First-principles data

formula & case & theory & remark & result \\
\hline
unsupported 5-cation-layer Hf₀.₅Zr₀.₅O₂ (-111) slab cleaved from the monoclinic P21/c phase & Hf and Zr alternating plane by plane, 1 surface O swapped for 2 F apiece on each side of a cell of area 44 Å² & LDA on r2SCAN+rVV10 geometries & not checked against measurements & surface formation energy (mean of both faces, relative to the crystal and free HF and H2O at 0 K) 0.4 J/m2; ΔE vs. bulk m-phase (P21/c) and free HF and H₂O at 0 K 114.8 meV per cation; ΔE per O → 2 F exchange vs. the bare slab (HF in, H₂O out, negative if favorable) -2.534 eV; absolute vacuum-level difference between the two surfaces 0.08 eV \\
gas-phase ion-pair formation e⁻ + InMe(nPr) → InMe⁻ + nPr⁺ (rearranged) + e⁻ & - & PBE0-D3(BJ)//ωB97X-D3(BJ) & not checked against measurements & 0 K thermochemical threshold energy 7.90 eV \\
Si0.5Ge0.5(100)-(2×1), with one H on each dimer atom & etch step (*Ge)2(*SiH)GeH + HF(g) → (*Ge)2(*SiH)GeF + H2(g) (HF replacing H), 1.22 nm² cell & r2SCAN+rVV10 & one random arrangement of the alloy & new germanium–fluorine bond length in the product 1.76 Å \\
the aqueous cleavage of the Si-N bond of Si(NH2)F2-NHSiH3 (a cluster model of silicon nitride) by OH⁻ & 3 further explicit waters, etchant at 1 mol/L, an alternative to the lowest path found, associative path & PBE0-D3(BJ)/SMD//B3LYP-D4 & this method missed its lab check; ωB97M-V's Si-N barriers are far below those from measured etch rates & effective activation Gibbs energy at 25 °C (maximum rise above the lowest preceding minimum, reactants included) 53.0 kJ mol⁻¹ \\